NaAl2O6P in C2/c; r²SCAN; electron density of states mass: 0.48 m_e; effective density of conduction states at 300 K: 8.4e+18 per cm³; distance to the next conduction band: 2.99 eV; hole mass: 13 m_e; hole density of states mass: 9.9 m_e; effective density of valence states at 300 K: 7.8e+20 per cm³
Pt2Sc2GeSi3 in Cm; r²SCAN; elastic constant (C46): -7.0 GPa